Computed values

| Formula | Space group | Theory | Result |
|---|---|---|---|
| Na1 Pd3 Sn2 | P6mm | DFT-r2SCAN | unscreened plasma energy of free electrons 4.55 eV; least unscreened plasma energy over polarisations 3.22 eV; lowest plasmon 12.08 eV; plasmonic quality −ε1/ε2 at 633 nm 0.54; sunlight absorbed by an opaque piece 42 %; daylight through a 10 nm film 34 % |
| Hf1 Sb1 | Cmcm | DFT-r2SCAN | colour CIELAB (L*) 75; colour CIELAB (a*) 1; colour CIELAB (b*) 2; colour CIELAB (C*) 2 |
| O6 Os1 Rh1 Sr1 | P312 | DFT-HSE06 | computed band gap 1.07 eV |
| Bi1 O1 Se1 | I4/mmm | r2SCAN+SOC | valence spin splitting 0.00 meV; valence spin splitting coefficient α 0.00 eV Å; conduction spin splitting 0.00 meV; conduction spin splitting coefficient α 0.00 eV Å |